DFT results

compound; symmetry; system; functional; remark; defect–dislocation binding energy, positive for attraction [eV]
Ru; P6_3/mmc; Hf substituting for Ru at the basal ⟨a⟩ edge dislocation, b = 1/3⟨11-20⟩, ξ ∥ ⟨1-100⟩, gliding on (0001), periodic images of the defect 9.3 Å apart along the line; r2SCAN on PBEsol geometries; this method missed its lab check in other metals; 1.97